DFT results

[r2SCAN+rVV10] B-doped tetragonal (P42/nmc) HfO₂ with B on 12.5% of cation sites and compensating vacancies on 3.12% of O sites, stress-free, one quasi-random Hf28B4O62 cell (remark: the tetragonal cell is distorted, and is tetragonal only on average; the cell is held, and may deform if free): mean Born charge of boron = 2.87 e, mean Born charge of hafnium = 5.12 e, mean Born charge of oxygen = -2.50 e